With r²SCAN molecular dynamics, we obtain for the recoil ejection of MoO6S from the surface of monolayer of MoS2, then modified (added O: 5.7 per nm²) (MoO6S launched as a whole with 2.389 eV along the outward normal, its Mo having 1 bond to surface O and lying 2.66 Å below the outermost atom, 1.40 nm² surface cell, T = 0 K, single trajectory) (remark: may be off, as the trajectory didn't conserve energy well) a greatest force pulling the MoO6S back of 2.23 eV/Å, a rise of the MoO6S at the greatest force of 0.580 Å, an angle of its flight from the normal (as the MoO6S comes clear) of 9 degrees, a kinetic energy of its lateral motion (as the MoO6S comes clear) of 0.01 eV, a kinetic energy of its rotation and vibration (as the MoO6S comes clear) of 0.25 eV and a kinetic energy of the slab (as the MoO6S comes clear) of 0.37 eV.